Calculated properties

amorphous In-Ga-Zn-O (In:Ga:Zn = 1:1:4), 13 O atoms (those within 4 Å of the defect) at an O vacancy (charge +2; the missing O was bonded to 4 Zn; nearest metals Zn at 1.9 Å, Zn at 2.0 Å, Zn at 2.2 Å, Zn at 2.5 Å and Zn at 3.4 Å)
functional: r2SCAN
remark: not checked against measurements; a learned potential made the glass; includes a lasting rearrangement of the glass; without the cell's charged background, about 0.2 eV higher per unit of positive charge
mean O 1s ΔBE (initial state, same atoms, defective minus defect-free): 0.27 eV

Ga2O3 in the amorphous phase, 14 non-hydroxyl O atoms (those within 4 Å of the defect) at interstitial H (charge -1; as a hydroxyl; nearest metals Ga at 2.5 Å, Ga at 2.5 Å, Ga at 2.7 Å, Ga at 2.9 Å and Ga at 3.1 Å)
functional: r2SCAN
remark: not checked against measurements; a learned potential made the glass; metals trap two of the electrons; without the cell's charged background, about 0.2 eV higher per unit of positive charge
mean O 1s ΔBE (initial state, same atoms, defective minus defect-free): 0.04 eV

non-crystalline In-Zn oxide of metal composition In:Zn = 1:5, 10 O atoms (those within 4 Å of the defect) at an O vacancy (charge +2; the missing O was bonded to 1 In and 2 Zn; nearest metals In at 2.1 Å, Zn at 2.3 Å, Zn at 2.4 Å, Zn at 3.1 Å and Zn at 3.1 Å)
functional: r2SCAN
remark: not checked against measurements; a learned potential made the glass; without the cell's charged background, about 0.2 eV higher per unit of positive charge
mean O 1s ΔBE (initial state, same atoms, defective minus defect-free): 0.09 eV

non-crystalline In-Ga oxide of metal composition In:Ga = 2:1, 14 non-hydroxyl O atoms (those within 4 Å of the defect) at interstitial H (charge +1; as a hydroxyl; nearest metals In at 2.5 Å, In at 2.6 Å, In at 2.8 Å, Ga at 2.8 Å and In at 3.1 Å)
functional: r2SCAN
remark: not checked against measurements; a learned potential made the glass; without the cell's charged background, about 0.2 eV higher per unit of positive charge
mean O 1s ΔBE (initial state, same atoms, defective minus defect-free): 0.16 eV

non-crystalline In-Zn oxide of metal composition In:Zn = 2:1, 10 O atoms (those within 4 Å of the defect) at interstitial H (charge -1; as H on metal; nearest metals In at 1.7 Å, Zn at 1.8 Å, In at 2.1 Å, In at 3.3 Å and In at 3.4 Å)
functional: r2SCAN
remark: not checked against measurements; a learned potential made the glass; usually not the lowest form at this charge; without the cell's charged background, about 0.2 eV higher per unit of positive charge
mean O 1s ΔBE (initial state, same atoms, defective minus defect-free): -0.19 eV

amorphous In-Ga-Zn oxide (In:Ga:Zn = 3:1:1), 98 O atoms, defect-free, quenched sample 7
functional: r2SCAN
remark: not checked against measurements; a learned potential made the glass
initial-state contribution to the oxygen 1s binding-energy shift, averaged over the 11 atoms bonded to 4 In and referenced to the average of all oxygen atoms: 0.17 eV
mean O 1s core-level binding-energy shift in the initial-state approximation for the 3 sites coordinated by 1 In and 2 Ga, referenced to the mean of all O sites: -0.16 eV
mean initial-state O 1s BE of the 6 atoms with a first shell of 1 In, 1 Ga and 1 Zn minus that of all O atoms: -0.22 eV
mean initial-state O 1s BE of the 3 atoms with a first shell of 1 In, 1 Ga and 2 Zn minus that of all O atoms: 0.15 eV

non-crystalline Ga-Zn oxide of metal composition Ga:Zn = 5:1, 12 O atoms (those within 4 Å of the defect) at an O vacancy (charge +2; the missing O was bonded to 3 Ga; nearest metals Ga at 1.5 Å, Ga at 2.0 Å, Ga at 2.8 Å, Ga at 3.0 Å and Ga at 3.4 Å)
functional: r2SCAN
remark: not checked against measurements; a learned potential made the glass; without the cell's charged background, about 0.2 eV higher per unit of positive charge
mean O 1s ΔBE (initial state, same atoms, defective minus defect-free): -0.29 eV

amorphous In-Ga-Zn oxide (In:Ga:Zn = 1:2:1), 13 non-hydroxyl O atoms (those within 4 Å of the defect) at interstitial H (charge +1; as a hydroxyl; nearest metals Ga at 2.3 Å, Ga at 2.6 Å, In at 2.7 Å, Ga at 2.8 Å and In at 3.0 Å)
functional: r2SCAN
remark: not checked against measurements; a learned potential made the glass; without the cell's charged background, about 0.2 eV higher per unit of positive charge
mean O 1s ΔBE (initial state, same atoms, defective minus defect-free): 0.26 eV

non-crystalline In-Ga oxide of metal composition In:Ga = 1:2, 12 O atoms (those within 4 Å of the defect) at an O vacancy (charge 0; the missing O was bonded to 1 In and 2 Ga; nearest metals Ga at 1.5 Å, In at 1.9 Å, Ga at 2.4 Å, In at 3.2 Å and Ga at 3.6 Å)
functional: r2SCAN
remark: not checked against measurements; a learned potential made the glass
mean O 1s ΔBE (initial state, same atoms, defective minus defect-free): -0.06 eV

amorphous In-Zn oxide (In:Zn = 5:1), 11 non-hydroxyl O atoms (those within 4 Å of the defect) at interstitial H (charge +1; as a hydroxyl; nearest metals Zn at 2.4 Å, In at 2.6 Å, In at 2.7 Å, In at 3.0 Å and In at 3.1 Å)
functional: r2SCAN
remark: not checked against measurements; a learned potential made the glass; without the cell's charged background, about 0.2 eV higher per unit of positive charge
mean O 1s ΔBE (initial state, same atoms, defective minus defect-free): 0.15 eV

amorphous InGaZnO4 with a low mass density of 5.53 g cm⁻³, 17 non-hydroxyl O atoms (those within 4 Å of the defect) at two interstitial H from a split H2 (charge 0; as one H on metal and a hydroxyl; the metals nearest to either H are Zn at 1.7 Å, Zn at 1.7 Å, Zn at 2.3 Å, Ga at 2.4 Å and Ga at 2.6 Å)
functional: r2SCAN
remark: not checked against measurements; a learned potential made the glass
mean O 1s ΔBE (initial state, same atoms, defective minus defect-free): 0.01 eV

amorphous In-Ga-Zn-O (In:Ga:Zn = 1:4:1), 14 O atoms (those within 4 Å of the defect) at an O vacancy holding one H (charge -1; as H on metal; the missing O was bonded to 2 Ga and 1 Zn; nearest metals Ga at 1.5 Å, Ga at 1.5 Å, Zn at 2.1 Å, Zn at 3.5 Å and Zn at 3.6 Å)
functional: r2SCAN
remark: not checked against measurements; a learned potential made the glass; metals trap two of the electrons, and in HSE06 such forms are almost never as stable as charge +1; without the cell's charged background, about 0.2 eV higher per unit of positive charge
mean O 1s ΔBE (initial state, same atoms, defective minus defect-free): -0.14 eV

amorphous In-Ga-Zn-O (In:Ga:Zn = 2:1:1), 18 O atoms (those within 4 Å of the defect) at an O vacancy holding two H (charge 0; as two H on metals; the missing O was bonded to 3 In; nearest metals In at 1.9 Å, In at 2.1 Å, In at 2.3 Å, In at 3.1 Å and Ga at 3.4 Å)
functional: r2SCAN
remark: not checked against measurements; a learned potential made the glass
mean O 1s ΔBE (initial state, same atoms, defective minus defect-free): 0.03 eV

non-crystalline Ga-Zn oxide of metal composition Ga:Zn = 2:1, 12 O atoms (those within 4 Å of the defect) at an O vacancy (charge 0; the missing O was bonded to 3 Ga; nearest metals Ga at 1.3 Å, Ga at 1.8 Å, Ga at 2.9 Å, Zn at 3.4 Å and Ga at 3.5 Å)
functional: r2SCAN
remark: not checked against measurements; a learned potential made the glass; includes a lasting rearrangement of the glass
mean O 1s ΔBE (initial state, same atoms, defective minus defect-free): -0.07 eV

non-crystalline In-Zn oxide of metal composition In:Zn = 1:2, 17 O atoms (those within 4 Å of the defect) at an O vacancy holding two H (charge 0; as two H on metals; the missing O was bonded to 1 In and 3 Zn; nearest metals Zn at 1.8 Å, In at 1.8 Å, Zn at 2.2 Å, Zn at 2.7 Å and In at 3.2 Å)
functional: r2SCAN
remark: not checked against measurements; a learned potential made the glass
mean O 1s ΔBE (initial state, same atoms, defective minus defect-free): -0.09 eV

amorphous In-Ga-Zn-O (In:Ga:Zn = 2:2:1), 11 non-hydroxyl O atoms (those within 4 Å of the defect) at interstitial H (charge -1; as a hydroxyl; nearest metals In at 2.6 Å, Ga at 2.7 Å, In at 2.8 Å, Ga at 2.8 Å and In at 2.8 Å)
functional: r2SCAN
remark: not checked against measurements; a learned potential made the glass; metals trap two of the electrons, and in HSE06 such forms are almost never as stable as charge +1; includes a lasting rearrangement of the glass; without the cell's charged background, about 0.2 eV higher per unit of positive charge
mean O 1s ΔBE (initial state, same atoms, defective minus defect-free): -0.10 eV